Simulation summary

compound  symmetry  case  experiment  theory  remark  result
L10 CoPt  P4/mmm  (101) surface, 8.7 Å film  -  DFT-PBE  -  surface energy 1.7 J/m2
Zr4PtPd3Si3Ge  Pm, No. 6  -  -  PET-OMat-S (machine-learned potential)  -  formation energy -1.0 eV/atom
Sc2AsPO8  I-4m2, No. 119  -  -  DFT-PBEsol  -  hole mass (harmonic mean over directions) 2.999 m_e; energy of mixing from ScPO4 and ScAsO4 in the I41/amd structure 5.508 meV/atom
In3P2Sb  I-4m2, No. 119  -  -  DFT-PBE  doubtful: it includes the strain energy of another functional's geometry  formation energy -0.2 eV/atom
CoPt2Ni (110) surface  Pmmm, No. 47  4.4 Å thick film  -  DFT-PBE  -  density of states within about 0.2 eV of the Fermi level 1.550 states/eV per atom; spin polarisation near the Fermi level -61.73 %; largest spin moment on one atom 2.157 μB
BeCo2Si  Fm-3m, No. 225  neutral Co-on-Be antisite (CoBe), 32-site supercell  -  DFT-PBEsol  -  mean outward shift of the defect site's first shell of neighbours 0.045 Å; largest shift of a host atom 0.045 Å
In2Ga3P3As2  Cm, No. 8  neutral vacancy on the P sublattice (VP) (next to 1 Ga and 3 In), 30-site supercell  -  revPBE  doubtful  net spin moment of the cell 0.207 μB; largest spin moment on one atom 0.023 μB
ScTlS2  P63/mmc  (11-20) surface, 5.6 Å film  -  DFT-r2SCAN  -  mean distance to the nearest neighbour 2.604 Å; distance between the film's outermost nuclei 4.904 Å; shortest distance between two atoms 2.440 Å
hawleyite (CdS)  -  (110) surface, 8.4 Å thick film  -  PET-OMAD-S (machine-learned potential)  -  surface energy 0.4 J/m2
WMo3S8  P-6m2, No. 187  neutral W-on-Mo antisite (WMo) (site 2 of 2), relative to the pure elements, supercell of 48 atoms  -  PET-OMAD-S+D3(BJ) (machine-learned potential)  -  formation energy 0.2 eV
TiTaC2  R-3m, No. 166  F at the C position (FC), 1/14 substitution  -  DFT-PBEsol  -  substitution energy -1.9 eV
SnGeSi6  P-42m  Ga substituting for Sn, 1 in 4  -  DFT-PBEsol  doubtful  substitution energy -0.1 eV
In2GaSb2Bi (010) surface  Imm2, No. 44  9.2 Å thick film  -  DFT-PBEsol  -  mean distance to the nearest neighbour 2.758 Å; distance between the film's outermost nuclei 7.563 Å; shortest distance between two atoms 2.693 Å
Cd5SSe4  R3m, No. 160  -  -  SevenNet-l3i5 (machine-learned potential)  without LO-TO splitting  highest zone-center phonon frequency 251 cm-1
TiCu (11-20) surface  P-6m2, No. 187  4.1 Å thick film  -  DFT-PBEsol  -  calculated band gap 0.0 eV
Al5In3O12  P1  -  -  MACE-MPA-0+D3(BJ) (machine-learned potential)  -  shear modulus (Hill average) 104.3 GPa; Young's modulus (Hill average) 267.2 GPa; highest zone-centre vibration of the computed cell 715.8 cm⁻¹; energy of mixing from In2O3 and Al2O3 in the Pbcn structure 27.24 meV/atom; Poisson's ratio (Hill average) 0.281; longitudinal speed of sound in a polycrystal 7.689 km/s
YScN2  P4/mmm  (110) surface, 9.5 Å film  -  r2SCAN+rVV10  doubtful: it includes the strain energy of another functional's geometry  surface energy 1.3 J/m2
MgZn2O3  P3m1, No. 156  neutral Zn self-interstitial (Zn_i), biaxially strained by +0.75% in the (0001) plane ({111} in cubic notation), cell of 24 atoms, elemental reference states  -  MACE-MPA-0+D3(BJ) (machine-learned potential)  -  formation energy 3.4 eV
Pb4S2SeTe (11-20) surface  R3m, No. 160  8.8 Å thick film  -  r2SCAN0  -  electron affinity 2.9 eV
laitakarite (Bi4Se3)  R-3m  neutral Bi vacancy (next to 6 Se), 28-atom cell, Se-rich  -  r2SCAN+D3(BJ)  doubtful: it includes the strain energy of another functional's geometry  formation energy 0.9 eV
beta-GaN (110) surface  -  11.1 Å thick film  GaN (P63mc): ionisation energy = 7.5 eV (p-type; sum of electron affinity and band gap)  MS2  -  ionization energy 5.9 eV
WMoSSe3  Cm, No. 8  neutral Mo self-interstitial (Mo_i), 24-site supercell  -  DFT (LDA)  -  calculated gap between filled and empty levels 0.000 eV
NiPd  R-3m  (11-20) surface, 6.6 Å film  -  DFT (LDA)  -  surface energy 2.3 J/m2
Hf2GaSb3  P-4m2, No. 115  Pb at the Ga position (PbGa), 1/4 substitution  -  DFT-r2SCAN  -  lattice constant a 3.956 Å; lattice constant c 8.680 Å; mean distance from the doped site to its 8 nearest neighbours 2.984 Å; change in volume per atom 2.599 %
MnNi2Ge2 (001) surface  Cmcm, No. 63  4.8 Å thick film  -  DFT (LDA)  doubtful  mean distance to the nearest neighbour 2.307 Å; distance between the film's outermost nuclei 2.680 Å; shortest distance between two atoms 2.255 Å
Na4ClF3  Pm-3m, No. 221  -  -  DFT-PBE  -  shear modulus (Hill average) 22.29 GPa; Young's modulus (Hill average) 55.27 GPa; Poisson's ratio (Hill average) 0.240; longitudinal speed of sound in a polycrystal 5.231 km/s; transverse speed of sound in a polycrystal 3.059 km/s; elastic Debye temperature 400.2 K
pyrite-type PdSe2 (010) surface  -  9.4 Å thick film  -  DFT-PBE  -  surface energy 0.2 J/m2
TiPdGe (10-10) surface  P-62m, No. 189  7.6 Å thick film  -  optB88-vdW  doubtful: it includes the strain energy of another functional's geometry  surface energy 1.6 J/m2
KMgZn3AsO3  Amm2, No. 38  -  -  DFT-PBE  -  volume 17 Å³/atom
Sc3In (111) surface  Pm-3m, No. 221  10.3 Å thick film  -  DFT-PBEsol  -  density of states within about 0.2 eV of the Fermi level 1.791 states/eV per atom
Ge5Si (100) surface  Imm2, No. 44  8.0 Å thick hydrogen-passivated film  -  DFT-PBEsol  -  electron affinity 3.4 eV
Hf2SnSiO8  I-4m2, No. 119  -  -  DFT-PBEsol  -  lattice constant a 6.701 Å; lattice constant c 6.367 Å; density 7.338 g/cm³; mean distance to the nearest neighbour 1.839 Å; mean distance from Sn to its 4 nearest neighbours 1.916 Å